When K2AcBiTe4 (space group P2/m, monoclinic) is calculated with r2SCAN, the heat of formation is -1.24 eV atom⁻¹.
We ran PBEsol on cubic Laves phase YCo2 (space group Fd-3m, cubic) (+1.6% biaxial strain in the (111) plane) and found that its near-Fermi-level density of states (DOS, window half-width ≈ 0.2 eV) is 1.299 states/eV per atom, its spin polarization around the Fermi energy is -50.71 %, its largest single-site spin moment (m_max) is 1.150 Bohr magnetons, its strain energy per atom is 3.468 meV per atom and its half-trace of the in-plane stress tensor (compression negative) is 2.423 GPa.
We ran r2SCAN-L on Cu3Li (space group Pm-3m, cubic) (remark: doubtful) and found that its Fermi-surface average of vF is 7.772 10⁵ m/s.
We ran TASK on Li2InScSSe3 (space group P1, triclinic) (on the lattice of Li2InAlSSe3) and found that its calculated band-gap energy is 3.23 eV.
We ran EAM (force field) on Co3Ag2Cu2 (space group Cm) and found that its volume per atom is 13.4 A^3/atom.
We ran HSE06 on V2NbGa2 (space group P4/mbm, tetragonal) (-2.4% uniaxial strain along [110]) and found that its calculated band-gap energy is 0.00 eV.
We ran TPSS on In7P4Sb3 (space group R3m, rhombohedral) and found that its calculated band-gap energy is 0.00 eV.
When HgSiSe (space group P3m1) (at 2 GPa) is calculated with MS-PBEl, the near-Fermi-level density of states (DOS, window half-width ≈ 0.2 eV) is 0.288 states/eV per atom and the Fermi-surface average of vF is 8.156 10⁵ m/s.
We ran HSE06 on ZrZnInAl (space group Pmmm, orthorhombic) and found that its calculated band-gap energy is 0.00 eV.
When AlCu5 (space group P2/m) is calculated with EAM (force field) (remark: doubtful: it relaxed to a cell whose proportions differ from the given one's by over 8%), the bulk modulus B is 88 GPa.
We ran LAK on Cs2TlCl5 (space group I4mm) (+1.5% uniaxial strain along [110]) and found that its electron effective mass is 0.66 m₀.
We ran SevenNet-l3i5 (machine-learned potential) on Fe4CoIn5 (space group P4/mmm, tetragonal) and found that its c44 is 64.49 GPa and its ν_VRH is 0.412.
We ran AM05 on MgCdScN (space group Pm, monoclinic) (Pm order with 33% unlike pairs) (remark: doubtful: it includes the strain energy of another functional's geometry) and found that its relative energy vs. P2/m ordering is -13.02 meV per atom.
We ran HSE06+D3 on C5H4N2O3Se2 (space group P-1, triclinic) (on the lattice of C5H4N2O3S2) and found that its calculated lowest direct band-gap energy E_dir is 3.224 eV.
We ran HSE12s on Ba2TiGeO6 (space group P4/mmm, tetragonal) and found that its calculated lowest direct band-gap energy E_dir is 4.342 eV and its median optical excitation energy is 10.26 eV.
When Sc3CoZn2 (space group P4/mmm, tetragonal) is calculated with LDA, the near-Fermi-level density of states (DOS, window half-width ≈ 0.2 eV) is 0.803 states/eV per atom and the largest single-site spin moment (m_max) is 0.000 Bohr magnetons.
We ran r2SCAN on HfZrMo4O16 (space group C2) (remark: doubtful) and found that its harmonic mean of the directional hole effective masses is 2.101 m₀.
We ran PBEsol on HfMn2Ga5 (space group I4/mmm, tetragonal) (spins ferromagnetic) and found that its near-Fermi-level density of states (DOS, window half-width ≈ 0.4 eV) is 0.415 states/eV per atom, its spin polarization around the Fermi energy is -13.34 % and its largest single-site spin moment (m_max) is 2.234 Bohr magnetons.
We ran r2SCAN on TiCoGe (space group P-62m) and found that its magnetization M is 0.18 Bohr magnetons per atom.
When Mn6Zn7 (space group R-3m) is calculated with r2SCAN (remark: not the ground state), the transverse elastic wave velocity in the polycrystal is 2.657 km/s and the elastic-constant Debye temperature TD is 360.5 K.
We ran PBEsol on Mg2ZnHg3O6 (space group C2/m) (remark: without LO-TO splitting) and found that its highest optical phonon frequency at Γ is 659 cm^-1.
When TaZn7 (space group Fm-3m, cubic) is calculated with PBEsol, the near-Fermi-level density of states (DOS, window half-width ≈ 0.2 eV) is 0.284 states/eV per atom.
We ran MACE-MPA-0+D3(BJ) (machine-learned potential) on AgGa4AlSe8 (space group P-42m) (on the lattice of AgIn4AlSe8) and found that its arithmetic mean of the Voigt and Reuss shear moduli is 15.61 GPa, its E_Hill is 36.28 GPa, its c11 is 37.74 GPa, its c12 is 10.78 GPa, its c13 is 10.47 GPa and its c33 is 24.96 GPa.
We ran SevenNet-l3i5 (machine-learned potential) on PbSn4Se5 (space group C2/m, monoclinic) (+1.2% biaxial strain in the (001) plane) and found that its strain energy per atom is 1.902 meV per atom and its half-trace of the in-plane stress tensor (compression negative) is 0.898 GPa.